Simulation summary

When neutral germanium on the carbon site in Ge₃Si₂C (P3m1, No. 156) (54-atom supercell, referenced to the pure elements) is calculated with r²SCAN+rVV10, the defect formation enthalpy ΔHf is -2.24 eV.
When a neutral Se interstitial in Zn6S5Se (C2) (36-atom cell, from the pure elements) is calculated with SevenNet-0+D3(BJ) (machine-learned potential), the defect formation enthalpy ΔHf is 2.26 eV.
We ran HSE06 on neutral silicon on the tin site (next to 2 C) in Sn₂Si₅C₆Ge (P1, No. 1) (28-atom supercell, referenced to the pure elements) (remark: doubtful: it includes the strain energy of another functional's geometry) and found that its defect formation enthalpy ΔHf is -1.66 eV.
When a neutral vacant nickel site (site 4 of 4) in Hf₂Ni₉Al (P4/mmm, No. 123) (48-atom supercell, referenced to the pure elements) is calculated with PBEsol, the defect formation enthalpy ΔHf is 1.78 eV.
When neutral indium on the gallium site (next to 1 As and 3 P) in In₄Ga₂P₃As₃ (Pm, No. 6) (24-atom supercell, referenced to the pure elements) is calculated with PBEsol, the defect formation enthalpy ΔHf is 0.17 eV.
When neutral silver on the copper site (site 3 of 3) in Ag₂Cu₃NiSn₂ (Pm, No. 6) (32-atom supercell, referenced to the pure elements) is calculated with PBEsol, the defect formation enthalpy ΔHf is 0.04 eV.
When neutral lanthanum on the calcium site in Ca₂LaSe₃ (P-3m1, No. 164) (24-atom supercell, referenced to the pure elements) is calculated with r2SCAN, the defect formation enthalpy ΔHf is 0.08 eV.
We ran PBEsol on neutral helium at an interstitial site in HfTi₂N₄ (Cmcm, No. 63) (42-atom supercell, referenced to the pure elements) and found that its defect formation enthalpy ΔHf is 3.56 eV.
We ran PBEsol on a neutral vacant scandium site (site 1 of 3) in Sc₃PTe (P-1, No. 2) (30-atom supercell, referenced to the pure elements) and found that its defect formation enthalpy ΔHf is 1.72 eV.
We ran HSE06 on a neutral vacant oxygen site (site 3 of 3) in SrZnB₂O₅ (C2, No. 5) (27-atom supercell, referenced to the pure elements) (remark: doubtful: it includes the strain energy of another functional's geometry) and found that its defect formation enthalpy ΔHf is 5.28 eV.
When a neutral vacant niobium site in Ti₄NbN₄ (I4/m, No. 87) (36-atom supercell, referenced to the pure elements) is calculated with r2SCAN, the defect formation enthalpy ΔHf is 1.79 eV.
When neutral hydrogen at an interstitial site in Ca₂MgCu₂ (P-3m1, No. 164) (30-atom supercell, referenced to the pure elements) is calculated with HSE06 (remark: doubtful: it includes the strain energy of another functional's geometry), the defect formation enthalpy ΔHf is -0.52 eV.
We ran PBEsol on a neutral F interstitial in GaAl4N5 (Cm) (50-atom cell, from the pure elements) and found that its defect formation enthalpy ΔHf is 1.13 eV.
When a neutral vacant aluminum site (next to 4 Ag and 6 Al) in YAg₅Al₇ (C2, No. 5) (26-atom supercell, referenced to the pure elements) is calculated with PBEsol, the defect formation enthalpy ΔHf is 0.68 eV.
We ran PBEsol on a neutral Mo vacancy (next to 8 V) in V4Mo3 (R-3m) (28-atom cell, V-rich) and found that its defect formation enthalpy ΔHf is 3.30 eV.
We ran HSE06 on a neutral Fe-on-Co antisite in BaFeCoP2 (I-4m2) (25-atom cell, from the pure elements) (remark: doubtful: it includes the strain energy of another functional's geometry) and found that its defect formation enthalpy ΔHf is 0.83 eV.
When neutral gallium on the silicon site (site 2 of 3) in Sr₂Pt₃GaSi₄ (P-4m2, No. 115) (30-atom supercell, referenced to the pure elements) is calculated with PET-MAD-S 1.6 (machine-learned potential), the defect formation enthalpy ΔHf is 0.09 eV.
We ran SOGGA on neutral zirconium on the copper site in ZrRh₂Cu (Fm-3m, No. 225) (32-atom supercell, referenced to the pure elements) and found that its defect formation enthalpy ΔHf is -1.94 eV.
When a neutral Sb-on-Ge antisite in Sr5Ge2Sb (Fmmm) (32-atom cell, from the pure elements) is calculated with HSE06 (remark: doubtful: it includes the strain energy of another functional's geometry), the defect formation enthalpy ΔHf is -0.73 eV.
We ran HSE06 on neutral iridium on the ruthenium site (site 4 of 5) in RuIr (Cm, No. 8) (30-atom supercell, Ir-rich conditions) (remark: doubtful: it includes the strain energy of another functional's geometry) and found that its defect formation enthalpy ΔHf is 0.04 eV.
We ran HSE06 on a neutral vacant selenium site in yttrium fluoroselenide (Pnma, No. 62) (24-atom supercell, referenced to the pure elements) (remark: doubtful: it includes the strain energy of another functional's geometry) and found that its defect formation enthalpy ΔHf is 4.72 eV.
When a neutral vacant silver site (site 3 of 4) in Ag₉Zn₂Al (P4/mmm, No. 123) (24-atom supercell, referenced to the pure elements) is calculated with MACE-MPA-0 (machine-learned potential), the defect formation enthalpy ΔHf is 0.70 eV.
We ran vdW-DF-cx on a neutral vacant antimony site (site 2 of 6) in Ga₇AlAs₂Sb₆ (Pm, No. 6) (32-atom supercell, referenced to the pure elements) (remark: doubtful: it includes the strain energy of another functional's geometry) and found that its defect formation enthalpy ΔHf is 2.12 eV.
We ran PET-OMat-S (machine-learned potential) on a neutral Cu-on-Ni antisite in Ni3Cu3S8 (R-3m) (28-atom cell, from the pure elements) and found that its defect formation enthalpy ΔHf is 1.00 eV.